{"compound": "Rh3Ni3TiB3", "space_group": "#186", "method": "r2SCAN", "net spin moment [Bohr magnetons per atom]": 0.00}